DFT results

Compound, Symmetry, System, Method, Remark, Substitution energy [eV]
ordered In0.6Al0.4P0.6Sb0.4, #8, "N at the P position (site 3 of 3), 1-in-9 replacement", vdW-DF, doubtful: it includes the strain energy of another functional's geometry, 0.48
ordered Sn0.5Ge0.5S0.375Se0.625, #6, "Sb at the Se position (site 4 of 5), 1-in-10 replacement", r2SCAN, doubtful: it includes the strain energy of another functional's geometry, 1.85
MgCd5S2Se4, #146, "Ga at the Cd position (next to 1 S and 3 Se), 1-in-10 replacement", PBEsol, -, 0.89
La2O, #123, "N at the O position, 1-in-8 replacement", SevenNet-l3i5 (machine-learned potential), -, 3.07
NaReF6, #225, "Cr at the Re position, 1-in-4 replacement", PBEsol, -, -1.08
In4Ga3AlN8, Cmm2, "C substituting for N (next to 3 Ga and 1 In), 1 in 16", MACE-MPA-0 (machine-learned potential), -, 2.27
Ti7Nb3Ga3Sb3, #189, "Pb at the Sb position, 1-in-6 replacement", PBEsol, -, 1.35
SnTeS4, #31, "Bi at the Te position, 1-in-4 replacement", r2SCAN+D3(BJ), -, -0.57
Sr3HfGe2O9, P-3m1, "S substituting for O (next to 1 Ge and 1 Hf), 1 in 27", SevenNet-0 (machine-learned potential), -, 3.89
chalcopyrite CuGaS2, -, "Au at the Ga position, 1-in-8 replacement", r2SCAN+rVV10, doubtful: it includes the strain energy of another functional's geometry, 2.76
Sb2S2Se, #160, "As at the Se position, 1-in-7 replacement", MACE-MPA-0 (machine-learned potential), doubtful: it includes the strain energy of another functional's geometry, 0.66
PbO2, #62, "Hf at the Pb position, 1-in-8 replacement", WC, doubtful: it includes the strain energy of another functional's geometry, -8.17